DFT results

We ran r2SCAN+rVV10 on the (010) surface of NiSi (indexed in Pnma with b as the shortest axis), initially clean, following adsorption of 0.9 hydrogen atoms per nm² (A = 1.13 nm² per surface cell) (remark: from a provisional projection; the starting surface has a lower form) and found that its ⟨ICOHP⟩ before modification (intact back bonds to Ni and Si, surface Si receiving 1 added H) is -2.53 eV and its avg. ICOHP of intact Si–Ni/Si–Si back bonds, after modification, surface Si with 1 added H is -2.35 eV.